According to DFT-PBEsol, pyrite-type platinum diantimonide(001) surface (12.9 Å film) has an ionization potential of 4.62 eV.